Simulation summary

compound; space group; functional; remark; electron band mass [mₑ]
ordered In₀.₄Ga₀.₄Al₀.₂Sb; I4̄m2; r2SCAN; -; 0.03
Ga₂AlPAs₂; Cm; LDA; doubtful; 0.09
Zn4SeS3F4; P1; r2SCAN; -; 0.65
Mg₂GaAsN₄; Pmn2₁; LDA; -; 0.23
SrBaZnN₂; I4mm; MS1; -; 0.77
MgZn₂SSe₂; I4̄m2; GLLB-SC; -; 0.18
InGaSe₃; P2₁/m; MVS; -; 0.19
Tl₂TaSI₅; I4mm; r2SCAN; -; 0.83
CsMg2GaSe4; I-42m; HSE06; -; 0.20
LiIn₂PS₂; I4̄m2; PBEsol; -; 0.15
ordered Mg₀.₂₅Cd₀.₂₅Zn₀.₅Te; P4̄2m; r2SCAN; -; 0.13
ordered Sc₀.₄Ga₀.₂Al₀.₄N; R3m; EV93; -; 0.46